DFT results

[HSE12s+SOC] HfPt2Se5Te (space group P3m1): theoretical E_gap = 0.00 eV